First-principles data

Crystal  Symmetry  Method  Remark  Result
tricesium antimonide (Cs₃Sb)  No. 194  r²SCAN+rVV10  -  energy separation between the two highest valence bands 0.00 eV
C2H7N4NaO2  Pnma  r²SCAN+rVV10  -  average electron effective mass 6.10 mₑ
Rb₃CeDy₃Se₈  No. 166  r²SCAN+rVV10  -  effective mass of holes in the a–b plane 0.73 mₑ; hole effective mass along c 9.9 mₑ
YRh₄Ge₆  No. 121  r²SCAN  -  average QTAIM charge of Y 1.82 e; average QTAIM charge of Rh -0.72 e; average QTAIM charge of Ge 0.18 e
SrMn₃Br₈  No. 166  r²SCAN+U+rVV10 shifted to the HSE06 gap  -  long-wavelength index of refraction 1.89; optical permittivity ε_opt 3.56; real refractive index (589 nm) 1.93; long-wavelength birefringence 0.041; birefringence at 589 nm 0.045; Abbe's number 30
Hf4CuIn  P4/mmm  r²SCAN  -  electric field gradient Vzz at Cu -4.34 ×10²¹ V/m²; asymmetry parameter of the electric field gradient at Cu 0.00; modulus of the copper nuclear quadrupole coupling e²Qq/h 23.1 MHz; highest zero-field quadrupole resonance frequency of the Cu nuclei 11.5 MHz; electric field gradient Vzz at In -12.9 ×10²¹ V/m²; asymmetry parameter of the electric field gradient at In 0.00
La₂Ru₃Zn  No. 166  r²SCAN  -  d ln μ/d ln V of the magnetic moment μ 2.48; hydrostatic bulk modulus 121 GPa
Li₂TeCl₆  No. 162  r²SCAN+rVV10  -  compression modulus 17 GPa
K₂TlInBr₆  No. 146  r²SCAN+rVV10  -  In 5s-band center vs. VBM (occupied states) -5.91 eV; In 5p orbital occupancy per atom 1.5; Br 4p orbital occupancy per atom 5.5; Br 4p-band center vs. VBM (occupied states) -1.57 eV
WSi₂O₆  No. 15  r²SCAN+U  elastically unstable  crystal density 5.02 g/cm³
CsAgMnSe2  I-4m2  r²SCAN  -  Néel temperature 108 K; molecular-field ordering temperature 260 K; paramagnetic Curie–Weiss temperature -259 K; energy span of the magnon dispersion 28 meV; fastest spin-wave speed 13 km/s
C12H18MoS6  P-1  r²SCAN+rVV10  -  average QTAIM charge of Mo 1.45 e; average QTAIM charge of C -0.11 e; average QTAIM charge of H 0.04 e; average QTAIM charge of S -0.14 e
IrCuIn₄  No. 140  r²SCAN  -  intraband plasma frequency 4.81 eV; RMS Fermi velocity 6.24 ×10⁵ m/s; interconnect figure of merit ρλ 14.2 ×10⁻¹⁶ Ω m²; min. plasma freq. 4.24 eV; maximum plasma frequency 5.07 eV; ρ0λ along the best axis 13.1 ×10⁻¹⁶ Ω m²
Ta2Ru5Ge  Pbam  r²SCAN  -  position of the reflectivity dip 630 nm; dip reflectance 50 %
AuGa₂Te₄  No. 111  r²SCAN+rVV10  metallic, and in good metals electrons carry most of the heat  B/G ratio 3.00; compressional wave velocity 2.95 km/s; shear-wave speed cs 1.42 km/s; average sound speed v_avg 1.59 km/s; Debye temperature 152 K; glass limit of κ_lat 0.33 W m-1 K-1
NiPd₁₂Zn₃  No. 123  r²SCAN + SOC  -  Ni orbital moment for magnetization along the c axis 0.074 Bohr magnetons; m_orb(Ni) for M ∥ a 0.097 Bohr magnetons
Li₂AgIn₈  No. 123  r²SCAN  -  absorption cross section per particle volume (C_abs/V) for a small sphere immersed in water, 400 to 700 nm 7.5 μm²/μm³; absorption cross section per particle volume (C_abs/V) for a small sphere immersed in water, 700 to 1350 nm 1.7 μm²/μm³
La3YFe4O12  Pm  r²SCAN+U  -  net spin moment 0.00 μB per atom
CsCdPuS₃  No. 63  r²SCAN+rVV10  -  magnetic polarization J 0.33 T
AgBiMo₄O₁₄  No. 79  HSE06  -  calculated minimum direct band gap 4.03 eV; calculated band-gap energy (incl. SOC) 3.64 eV; calculated direct band gap with SOC 3.64 eV
Ba₁₀CuZn₄W₅O₃₀  No. 2  r²SCAN+U  -  average QTAIM charge of Ba 1.60 e; average QTAIM charge of Cu 1.29 e; average QTAIM charge of Zn 1.40 e; average QTAIM charge of W 3.14 e; average QTAIM charge of O -1.29 e
Ag₂HfF₆  No. 14  r²SCAN shifted to the HSE06 gap  -  long-wavelength index of refraction 1.53; optical permittivity ε_opt 2.35; real refractive index (589 nm) 1.55; long-wavelength birefringence 0.013; birefringence at 589 nm 0.014; Abbe's number 63
Ta₂Nb₃Mo₃  No. 71  r²SCAN  -  average QTAIM atomic volume of Ta 17.2 Å3; average QTAIM atomic volume of Nb 15.5 Å3; average QTAIM atomic volume of Mo 18.4 Å3
CsKNaAs  P-3m1  r²SCAN+rVV10 shifted to the HSE06 gap  -  ordinary refractive index at 589 nm 2.91; index of refraction for c-polarized light (589 nm) 2.98
Ta₂Rh₃Pt₃  No. 47  r²SCAN  -  free-carrier plasma energy without interband screening 3.63 eV; unscreened plasma energy (minimum over polarisation directions) 3.41 eV; energy of the lowest plasmon mode 13.43 eV; percentage of solar radiation absorbed by an opaque slab 42 %; visible light transmittance of a 10 nm film 10 %; hyperbolic spectral bandwidth Δ(ħω) 0.00 eV
AgZnF₃  No. 148  r²SCAN  -  hydrostatic pressure coefficient of the energy gap -15.0 meV/GPa; calculated band gap volume deformation potential 1.22 eV; calculated V(∂Eg^dir/∂V) 1.22 eV; hydrostatic bulk modulus 80.9 GPa
Ca₂BiCrO₆  No. 11  HSE06  -  highest Cr on-site moment magnitude within atom-centered spheres 2.48 Bohr magnetons
Sc4GeN2S  P-6m2  r²SCAN  -  interband contribution to ε2 at 3 eV 8.6; interband contribution to ε2 at 5 eV 6.6
KLi₃Pa₄S₁₂  No. 204  r²SCAN  -  electric field gradient Vzz at K 0.00 ×10²¹ V/m²; electric field gradient Vzz at Li 0.172 ×10²¹ V/m²; asymmetry parameter of the electric field gradient at Li 0.10; modulus of the lithium nuclear quadrupole coupling e²Qq/h 0.167 MHz; highest zero-field quadrupole resonance frequency of the Li nuclei 0.083 MHz; electric field gradient Vzz at Pa -1.51 ×10²¹ V/m²
Au3In2Sn  Immm  r²SCAN  -  volume per atom 22.9 A^3/atom
SrSe2F10  C2/c  r²SCAN+rVV10  -  hole density-of-states effective mass 8.0 mₑ; 300 K effective density of valence-band states NV 5.6e+20 cm^-3; energy separation between the two highest valence bands 0.00 eV
Eu₂Si₅N₈  No. 31  r²SCAN  -  m*h,a 20 mₑ